La₃CBr₅ in P1̄, No. 2 by r2SCAN+rVV10 → 5d orbital population per La atom (occupied states) 1.8, lanthanum 5d band centre (filled states only, valence band top at zero) -3.80 eV, 4f orbital population per La atom (occupied states) 0.2, lanthanum 4f band centre (filled states only, valence band top at zero) -3.55 eV, 2p orbital population per C atom (occupied states) 3.0, carbon 2p band centre (filled states only, valence band top at zero) -3.93 eV
MnZnSiO₅ in P1̄, No. 2 by r2SCAN+U → 3d orbital population per Zn atom (occupied states) 9.9, zinc 3d band centre (filled states only, valence band top at zero) -4.57 eV, 3d orbital population per Mn atom (occupied states) 4.7, manganese 3d band centre (filled states only, valence band top at zero) -4.07 eV, 3p orbital population per Si atom (occupied states) 0.9, silicon 3p band centre (filled states only, valence band top at zero) -4.72 eV
CuAgZn6 in P4/mmm by r²SCAN → 3d orbital population per Cu atom (occupied states) 9.8, DOS-weighted average of E − EF over occupied Cu 3d states -3.80 eV, 4d orbital population per Ag atom (occupied states) 9.8, DOS-weighted average of E − EF over occupied Ag 4d states -5.74 eV, 3d orbital population per Zn atom (occupied states) 10, DOS-weighted average of E − EF over occupied Zn 3d states -8.15 eV
C14 Co₂Ta in P6₃/mmc, No. 194 by r²SCAN → 5d orbital population per Ta atom (occupied states) 4.2, DOS-weighted average of E − EF over occupied Ta 5d states -2.56 eV, 3d orbital population per Co atom (occupied states) 7.7, DOS-weighted average of E − EF over occupied Co 3d states -2.78 eV
NiZrHfSi₂ in C2/m, No. 12 by r²SCAN → 5d orbital population per Hf atom (occupied states) 3.2, DOS-weighted average of E − EF over occupied Hf 5d states -2.87 eV, 4d orbital population per Zr atom (occupied states) 3.2, DOS-weighted average of E − EF over occupied Zr 4d states -2.13 eV, 3d orbital population per Ni atom (occupied states) 8.9, DOS-weighted average of E − EF over occupied Ni 3d states -2.58 eV
Ga₅Ni₂Y₄ in P2/m, No. 10 by r²SCAN → 4d orbital population per Y atom (occupied states) 2.1, DOS-weighted average of E − EF over occupied Y 4d states -2.25 eV, 3d orbital population per Ni atom (occupied states) 8.9, DOS-weighted average of E − EF over occupied Ni 3d states -1.93 eV, 4s orbital population per Ga atom (occupied states) 1.1, DOS-weighted average of E − EF over occupied Ga 4s states -6.30 eV
FeCu₂F₉ in P3̄m1, No. 164 by r2SCAN+U → 3d orbital population per Cu atom (occupied states) 8.6, copper 3d band centre (filled states only, valence band top at zero) -4.53 eV, 3d orbital population per Fe atom (occupied states) 5.5, iron 3d band centre (filled states only, valence band top at zero) -4.69 eV, 2p orbital population per F atom (occupied states) 5.7, fluorine 2p band centre (filled states only, valence band top at zero) -1.67 eV
Sc2AuGa in Fm-3m by r²SCAN → 3d orbital population per Sc atom (occupied states) 1.8, DOS-weighted average of E − EF over occupied Sc 3d states -2.29 eV, 5d orbital population per Au atom (occupied states) 9.6, DOS-weighted average of E − EF over occupied Au 5d states -5.27 eV, 4s orbital population per Ga atom (occupied states) 1.3, DOS-weighted average of E − EF over occupied Ga 4s states -6.57 eV
SrZn2Si2 in P21/m by r²SCAN → 3d orbital population per Zn atom (occupied states) 9.9, DOS-weighted average of E − EF over occupied Zn 3d states -7.91 eV, 3p orbital population per Si atom (occupied states) 3.8, DOS-weighted average of E − EF over occupied Si 3p states -3.13 eV
C₂H₉N₉O in P1̄, No. 2 by r2SCAN+rVV10 → 2p orbital population per N atom (occupied states) 3.6, nitrogen 2p band centre (filled states only, valence band top at zero) -4.76 eV
CoCuF₄ in Cmmm, No. 65 by r2SCAN+U → 3d orbital population per Cu atom (occupied states) 9.1, copper 3d band centre (filled states only, valence band top at zero) -2.40 eV, 3d orbital population per Co atom (occupied states) 7.1, cobalt 3d band centre (filled states only, valence band top at zero) -2.94 eV, 2p orbital population per F atom (occupied states) 5.7, fluorine 2p band centre (filled states only, valence band top at zero) -4.88 eV
Ba2Au7Bi in P-4m2 by r²SCAN → 5p orbital population per Ba atom (occupied states) 6.0, DOS-weighted average of E − EF over occupied Ba 5p states -13.69 eV, 5d orbital population per Au atom (occupied states) 9.8, DOS-weighted average of E − EF over occupied Au 5d states -4.18 eV, 6s orbital population per Bi atom (occupied states) 1.9, DOS-weighted average of E − EF over occupied Bi 6s states -11.04 eV